HSE06 run on Mo2O5 (#82) finished: highest magnetic moment on any atom = 0.70 Bohr magnetons, saturation magnetization = 0.05 T
r²SCAN run on Ba2YIrO6 (Fm-3m) finished: highest magnetic moment on any atom = 0.85 Bohr magnetons, saturation magnetization = 0.16 T, spin polarization ratio at the Fermi energy (absolute value) = 100 %, E(lowest non-FM order) − E(FM) = 45 meV per magnetic atom